Computed values

* pyrite-type zinc dioxide, under biaxial strain of +0.5% in the (110) plane: PBEsol (remark: without LO-TO splitting) top zone-centre optical mode 866 cm^-1
* SbS2 (C2/m): SevenNet-0+D3(BJ) (machine-learned potential) (remark: without LO-TO splitting) top zone-centre optical mode 434 cm^-1